Computed values

| formula | symmetry | system | functional | formation energy E<sub>f</sub> [eV] |
|---|---|---|---|---|
| Cs2Cd2AsBi | P4mm | neutral Cs interstitial, 24-atom cell, from the pure elements | r²SCAN | 1.86 |